1. Hg3Cs2Se4 (No. 12), neutral Se_Hg defect (next to 2 Se), 36-atom cell: r2SCAN theoretical widest band gap in the vicinity of the Fermi level 1.467 eV, theoretical E_LUMO − E_HOMO 1.467 eV [experimental value: undoped Hg3Cs2Se4 (Ibam): band gap 2.1 eV]
2. Al5CoRh4 (No. 123): MS-PBEl (remark: doubtful: it includes the strain energy of another functional's geometry) formation enthalpy -1.08 eV/atom
3. Cr5KS8 (No. 12): HSE06 (remark: not the ground state) theoretical widest band gap in the vicinity of the Fermi level 1.730 eV, theoretical E_LUMO − E_HOMO 1.730 eV, maximum spin magnetic moment on a single atom 2.983 μB
4. VPd3 (Pm-3m), Ti substituting for V, 1 in 8: r2SCAN N(E) within ~0.4 eV of EF 0.824 states/eV per atom, spin polarization around the Fermi energy 56.00 %, net spin magnetic moment per cell 9.591 μB, maximum spin magnetic moment on a single atom 1.868 μB
5. 2H-molybdenum(IV) telluride: HSE06 theoretical widest band gap in the vicinity of the Fermi level 1.182 eV, theoretical E_LUMO − E_HOMO 1.182 eV [experimental value: band gap 1.0 eV (2H)]
6. CuScBaSe3 (No. 63): MACE-MPA-0 (machine-learned potential) formation enthalpy -1.50 eV/atom
7. AgRh2Sc3 (No. 123), neutral Va_Sc defect (13-fold site), 24-atom cell: r2SCAN+SOC N(E) within ~0.4 eV of EF 0.542 states/eV per atom
8. ZnBeS2 (No. 33), Sb_Zn defect, 1 in 8: HSEsol theoretical widest band gap in the vicinity of the Fermi level 1.104 eV, theoretical E_LUMO − E_HOMO 1.104 eV, net spin magnetic moment per cell 1 μB, maximum spin magnetic moment on a single atom 0.324 μB
9. zinc-blende magnesium selenide, Bi_Se defect, 1 in 27: r2SCAN+D4 net spin magnetic moment per cell 1 μB, maximum spin magnetic moment on a single atom 0.323 μB
10. ZnCaBaP2 (No. 36), (100) facet, 6.3 Å film: HSE06 theoretical min. direct gap 1.284 eV
11. In4AsPSb2 (No. 82): r2SCAN formation enthalpy -0.30 eV/atom
12. SnNiCuAg (No. 11), neutral Va_Sn defect, 32-atom cell: optPBE-vdW N(E) within ~0.4 eV of EF 0.449 states/eV per atom
13. Ta2SnO6 (C2/m), (110) surface, 14.1 Å film: r2SCAN ionization potential 5.62 eV
14. Hg4CdSe2S3 (No. 5): r2SCAN ΔE_mix vs. I-4 CdHg4Se5 and I-4 CdHg4S5 4.324 meV atom⁻¹
15. Pb4STeSe2 (No. 11): r2SCAN (remark: doubtful) electron effective mass 0.16 m0
16. Cu2Al, (001) film, about 8 Å thick ({0001} on the underlying hexagonal axes), with In for the outermost Al: r2SCAN N(E) within ~0.2 eV of EF 0.342 states/eV per atom
17. MoW6Ta5 (No. 71), (001) facet, 20.3 Å film: LDA (remark: doubtful: it includes the strain energy of another functional's geometry) surface energy 3.55 J m⁻²
18. 8H-carborundum, Pd_Si defect (site 1 of 4), 12.5% Pd: PBEsol+DMFT largest paramagnetic-state d-shell local moment at long times 0.023 μB, highest instantaneous on-site magnetic moment of the d electrons 1.009 μB
19. RuV3Zr2 (No. 194), (10-10) facet, 13.6 Å film: HSE06 theoretical band gap 0.00 eV
20. ZnAg6Au5 (No. 71): PBEsol formation enthalpy -0.07 eV/atom
21. SnNaF2Br (No. 11): PBEsol volume 20.4 Å^3/atom
22. beta-cupric selenide, I_Se defect (4-fold site), 1 in 18: MS-PBEl N(E) within ~0.4 eV of EF 0.380 states/eV per atom
23. PuBr3-type neodymium tribromide: mTASK net magnetization 0.75 μB per atom
24. ZnCdMg2S4 (No. 8), (010) facet, 9.9 Å film: HSE06 CBM depth below vacuum 3.20 eV
25. MnCo3B2 (Fmm2), (110) surface, 3.6 Å film: HSE03 theoretical band gap 0.00 eV
26. BaCaZnS3 (Cmcm), Cd substituting for Zn, 1 in 6: PBEsol substitution energy E_sub 0.54 eV
27. AgPdPtB (No. 160): PET-OMAD-S (machine-learned potential) GH 13.35 GPa, aggregate Young's modulus Y (VRH) 38.72 GPa, elastic modulus C11 131.7 GPa, elastic modulus C12 121.8 GPa, elastic modulus C13 152.7 GPa, elastic modulus C33 217.3 GPa
28. SnPtLu (No. 189), (10-10) facet, 6.4 Å film: HISS N(E) within ~0.2 eV of EF 0.529 states/eV per atom
29. AgAu5Zn3Ga6 (P31m), middle pair: GAM N(E) within ~0.4 eV of EF 0.369 states/eV per atom
30. HfTa2MoC4 (C2/m), (010) surface, 7.9 Å film: rMS-RPBEl work function Φ 3.55 eV
31. SrPtWO6 (P312), neutral O vacancy, 27-atom cell: HSE06 mean radial displacement of the defect's first coordination shell (positive outward) 0.033 Å, largest host-atom relaxation distance 0.510 Å
32. PdLaGe2Si (No. 107), (100) facet, 4.4 Å film: rev-vdW-DF2 (remark: doubtful) N(E) within ~0.2 eV of EF 0.516 states/eV per atom